Task: estimate the PBEsol result for B19 TiPt.
Answer: formation energy -0.95 eV per atom

Task: estimate the HSE06 result for MgAg2SnSe4 in I-42m (remark: doubtful: it includes the strain energy of another functional's geometry).
Answer: formation energy -0.60 eV per atom